Computed values

Q: What does r2SCAN meta-GGA give for BaLaTi2O6 [Fm-3m] (remark: the magnetic order is undecided)?
A: The max. atomic moment is 0.08 μB, the saturation magnetisation μ_0M_s is 0.02 T, the modulus of the electron spin polarization P(E_F) is 5 % and the energy gain of the FM state over the most stable alternative spin configuration is 1 meV per magnetic atom.

Task: estimate the r²SCAN+rVV10 result for RbBiFe2O5 [P2/c].
Answer: max. atomic moment 3.49 μB, saturation magnetisation μ_0M_s 0.00 T and energy gain of the FM state over the most stable alternative spin configuration -392 meV per magnetic atom